Crystal	Space group	Case	Functional	Remark	Result
monoclinic HfO2	P21/c	Ti on Hf's site next to interstitial H, net spin 0 μB at charge +1 and 1 μB at charge 0, in a metastable form at charge +1	HISS	-	mass-weighted displacement ΔQ between charge states +1 and 0 1.73 amu^½ Å; maximum atomic displacement between charge states +1 and 0 0.14 Å
AuAl2	Fm-3m	free-standing 0.5 nm thick (100) film, 3 atomic layers, both faces Al-terminated, 300 K, current along [001]	r2SCAN meta-GGA	not checked against measurements	ballistic conductance per width G/W at -0.2 eV relative to the Fermi level 5.42 G₀/nm; ballistic conductance per width G/W at -0.1 eV relative to the Fermi level 6.12 G₀/nm; ballistic conductance per width G/W at +0.1 eV relative to the Fermi level 7.21 G₀/nm; ballistic conductance per width G/W at +0.2 eV relative to the Fermi level 6.75 G₀/nm
amorphous In-Ga-Zn oxide (In:Ga:Zn = 2:1:2)	-	Zn atom (bonded to 4 O; to 5 O without the defect; 2.80 Å from the defect) at an O vacancy (charge +2; the missing O was bonded to 2 In and 1 Zn; nearest metals In at 1.7 Å, In at 2.4 Å, Zn at 2.8 Å, Ga at 3.1 Å and Zn at 3.5 Å)	r2SCAN meta-GGA	such values missed their lab check; a learned potential made the glass	nuclear quadrupole coupling constant C_Q of ⁶⁷Zn 11.3 MHz; asymmetry parameter of the nuclear quadrupole interaction 0.80
MgZnO2 (Pmc21) with In on 3.12% of the Zn sites (6.6×10²⁰ cm⁻³)	-	ordered alloy, periodic array of neutral dopants, at the undoped r2SCAN lattice, no spin-orbit coupling	LAK on r2SCAN geometries	not checked against measurements	free-electron density normalized to the dopant density (n/N_dop) 1
TiSi2	Cmcm	added Ga atom, having taken the site of one Si, which it pushed off	r2SCAN meta-GGA	-	Ga magnetic moment 0 μ_B; trace of the relaxation volume tensor 22.6 Å³; shortest gallium-silicon distance 2.33 Å; shortest gallium-titanium distance 2.54 Å
SiH₂I₂* → SiHI₂* + H* on Ni/Si-terminated NiSi(111) with 1.9 EtCp/nm² preadsorbed	-	1.54 nm² of surface per periodic cell	r2SCAN+rVV10//rev-vdW-DF2	the same calculation in rev-vdW-DF2 missed its lab check on clean surfaces' barriers; the saddle has no imaginary mode on a rigid slab	activation barrier relative to the adsorbed reactant 0.04 eV; Ea,rev (from separately adsorbed products) 1.18 eV; apparent activation barrier, referenced to the gas-phase reactant -1.11 eV
Si₃₂C₁₆O₄₈H₃₂ model of organosilicate glass (SiCOH) in which one bridge in four is CH₂	-	reaction Si-O + H2S → Si-SH + H-O of one molecule with one Si-O bond, a single 1.63 Å bond, picked for its low TS energy, between the attacked Si (bound to 3 O, 1 C) and the leaving O (bound to 2 Si, bond angle 138°)	transition-state theory on r2SCAN+rVV10	not checked against measurements; the glass is a bond-switching model; rough, as the saddle's unstable mode wasn't resolved; no tunnelling or back reaction	log₁₀(k0/s⁻¹) at 25 °C, with the zero-point term absorbed into the prefactor k0 10.2; log10(k/s⁻¹) at 400 °C, with the molecule already next to the bond -4.0; log₁₀ k_eff (effective rate per bond in s⁻¹, equilibrium with 1 bar gas, 400 °C) -7.7; log₁₀(k0/s⁻¹) at 400 °C, with the zero-point term absorbed into the prefactor k0 10.7; log10(k/s⁻¹) at 900 °C, with the molecule already next to the bond 2.4; log₁₀ k_eff (effective rate per bond in s⁻¹, equilibrium with 1 bar gas, 900 °C) -2.4
non-crystalline Ta₂O₅ carrying 4.7 OH per nm² of surface	-	surface O atom (bonded to H and Ta, and to Zr of the adsorbate; donating an H bond to O; 1.2 Å below the adsorbate-free surface's top heavy atom) beside the adsorbed product of the step O-H* + Zr(NEtMe)4 → O-Zr(NEtMe)3* + HNEtMe, at a coverage of 0.79/nm²	PBEsol ΔSCF on r2SCAN+rVV10 geometries	its lab check passed, but had no case like this; one small patch, and a learned potential made the glass; the surface is metastable, as it has a lower form; the product may have lower forms	O 1s core ionization energy (relative to the vacuum level of the surface with no adsorbate, calibrated using one experimental peak) 536.24 eV; XPS chemical shift of O 1s from the substrate component 0.90 eV